Calculated properties

With PBEsol, we obtain for the band of the O-H stretch of weakly hydrogen-bonded OH bonded to Hf and Si (one mode per cell) at the reacting site after the step Ta-O-H* + HfCl4 → Ta-O-HfCl3* + HCl (earlier: TaCl5 binds at O-H and loses Cl as HCl, then H2O replaces the grafted group's Cl with OH, releasing HCl (four times)) on α-cristobalite SiO<sub>2</sub>(101) surface with 4.9 single silanol groups per nm² (1.6 nm² supercell) (remark: not checked against measurements; the product may have lower forms; rough, from few k-points) an I<sub>IR</sub> per cell (in-plane, x + y) of 140 km/mol.